Calculated properties

Q: What does r²SCAN+rVV10 give for Zn_2 on F-terminated TiN(111), F filling every site of the next N layer (lowest-energy structure found, unreacted with the surface) (remark: this method missed its lab check; an idealized termination)?
A: The island binding energy per atom with respect to well-separated adatoms (> 0 if bound) is 0.05 eV, the E<sub>detach</sub> (one atom to an isolated adatom) is 0.10 eV, the formation energy per atom relative to the bulk metal is 1.52 eV and the E<sub>bind</sub> per atom, free-atom reference (positive = stable) is 0.17 eV.

Task: estimate the PBEsol on HSE06 geometries result for Cd<sub>Ga</sub>-Zn<sub>Ga</sub> in gallium mononitride (GaN) (spin-1/2 center with charge -1 and roughly C1 symmetry).
Answer: sum of Cd atomic spin populations 0.04 electrons, sum of Ga atomic spin populations 0.01 electrons, sum of N atomic spin populations 0.91 electrons and sum of Zn atomic spin populations 0.04 electrons

Q: What does RPBE give for elemental ruthenium (Ru) (Fm-3m) (under equibiaxial tensile strain in the (100) plane, relaxed along the normal) (remark: past the first instability in r2SCAN)?
A: The mean in-plane true stress σ<sub>∥</sub> (biaxial ε = 13%) is 29.5 GPa and the mean in-plane true stress σ<sub>∥</sub> (biaxial ε = 14%) is -8.95 GPa.

Task: estimate the r²SCAN+rVV10 result for a surface Zn atom (bonded to O and 2 F, and to O of the adsorbate; 0.3 Å below the adsorbate-free surface's top heavy atom) beside intact adsorbed hexafluoroacetylacetone (enol) on fluorinated wurtzite ZnO(10-10) with 11.9 F per nm² (surface coverage 0.75 nm⁻²) (remark: the surface is metastable, as it has a lower form; at best metastable, as a reacted form is lower; a bond of the surface opens).
Answer: length of the Zn–O bond 1.88 Å, smallest bonded Zn–F distance 1.91 Å, longest Zn–F bond 1.92 Å and Zn(surface)-O(adsorbate) bond distance 2.04 Å